DFT results

Compound & Symmetry & System & Method & Remark & Result \\
\hline
WZ AlAs & - & negative charge carriers (e⁻) & HSE06+SOC & - & highest power factor over relaxation time (300 K) 40 ×10¹⁰ W/(m K² s); highest power factor over relaxation time (600 K) 100 ×10¹⁰ W/(m K² s); highest power factor over relaxation time (900 K) 170 ×10¹⁰ W/(m K² s) \\
cubic Ag$_2$O & - & positive charge carriers (holes) & HSE06+SOC & - & highest power factor over relaxation time (with a coefficient of at least 100 microvolt per K, 300 K) 3.1 ×10¹⁰ W/(m K² s) \\
tetragonal strontium hafnium oxide Sr$_4$Hf$_3$O$_{10}$ & I4/mmm, No. 139 & negative charge carriers (e⁻) & r²SCAN+SOC & - & highest power factor over relaxation time (with a coefficient of at least 100 microvolt per K, 600 K) 13 ×10¹⁰ W/(m K² s); highest power factor over relaxation time (with a coefficient of at least 100 microvolt per K, 900 K) 26 ×10¹⁰ W/(m K² s) \\
monoclinic Ag1 Ga1 S1 Te1 & Cc, No. 9 & negative charge carriers (e⁻) & HSE06+SOC & - & highest power factor over relaxation time (300 K) 1.5 ×10¹⁰ W/(m K² s); highest power factor over relaxation time (600 K) 4.1 ×10¹⁰ W/(m K² s); highest power factor over relaxation time (900 K) 7.2 ×10¹⁰ W/(m K² s) \\
stannite Cu2ZnGeS4 & I-42m & holes & r²SCAN+SOC & The undoped crystal's own electrons and holes change the coefficient by 10 μV/K or more up to 10¹⁹ per cm³ at 900 K, and the second set's often at heavier doping and lower temperature too. Those values hang on the gap, and on giving electrons and holes the same relaxation time. r2SCAN usually makes a gap too narrow. HSE06 gives these bands a gap of 1.64 eV & highest power factor over relaxation time (with a coefficient of at least 100 microvolt per K, 300 K) 11 ×10¹⁰ W/(m K² s) \\
half-Heusler ScPdBi & - & negative charge carriers (e⁻) & HSE06+SOC & - & highest power factor over relaxation time (300 K) 23 ×10¹⁰ W/(m K² s); highest power factor over relaxation time (600 K) 56 ×10¹⁰ W/(m K² s); highest power factor over relaxation time (900 K) 93 ×10¹⁰ W/(m K² s) \\
rhombohedral Al1 B2 In1 O6 & R$\bar{3}$, No. 148 & positive charge carriers (holes) & HSE06+SOC & - & highest power factor over relaxation time (300 K) 35 ×10¹⁰ W/(m K² s); highest power factor over relaxation time (600 K) 52 ×10¹⁰ W/(m K² s); highest power factor over relaxation time (900 K) 56 ×10¹⁰ W/(m K² s) \\
Mg(H2PO4)2·4H2O & P-1 & electrons & HSE06+SOC & - & highest power factor over relaxation time (300 K) 3.0 ×10¹⁰ W/(m K² s); highest power factor over relaxation time (600 K) 8.2 ×10¹⁰ W/(m K² s); highest power factor over relaxation time (900 K) 15 ×10¹⁰ W/(m K² s) \\